When tungsten carbide (WC) [P213] is calculated with PBEsol, the formation energy is 0.70 eV per atom. Experiment gives WC (α, P-6m2) a formation enthalpy of -9.67 kcal/mol, or -0.21 eV/atom (298.15 K).
When Cd3Be2Se4Te [Imm2] is calculated with TM, the formation energy is -0.51 eV per atom.